Calculated properties

formula  case  theory  remark  trap energy ET − EV for the 0/-2 transition, with respect to the a-Hf₀.₅Zr₀.₅O₂ valence band [eV]  trap level (0/-2) below EC of a-Hf₀.₅Zr₀.₅O₂ [eV]  trap energy ET − EV for the 0/-2 transition, with respect to the a-SiO₂ valence band [eV]  trap level (0/-2) below EC of a-SiO₂ [eV]
O_i near the a-Hf₀.₅Zr₀.₅O₂/a-SiO₂ interface  4.0 Å into the amorphous Hf0.5Zr0.5O2 from interface 1, bonded to 3 Hf + 1 O at charge +2, bonded to 1 Hf + 1 Si at charge -2  DFT-HSE06  one site in one model; includes a wider rearrangement of the stack; the defect moves or rebonds away from this site; not converged with the cell's size; its depth differs with its charge; this method missed its lab check  1.49  3.82  2.25  5.23